DFT results

With HSE06 on r2SCAN geometries, we obtain for an H atom (of a hydroxyl; nearest O at 0.971 and 2.07 Å; its O has Zn at 2.08 Å (which has 4 O), In at 2.22 Å (6 O), In at 2.25 Å (6 O)) at interstitial H (charge +1; as a hydroxyl; nearest metals In at 2.7 Å, Zn at 2.8 Å, In at 2.8 Å, In at 3.1 Å and In at 3.1 Å) in a-InGaZnO₄ cooled at a rate of 270 × 10¹² K/s (remark: such values missed their lab check, which had only other elements; a learned potential made the glass; includes a lasting rearrangement of the glass) a ²H quadrupole coupling C_Q (eQV_zz/h) of 0.280 MHz and an asymmetry parameter η of the electric field gradient tensor of 0.01.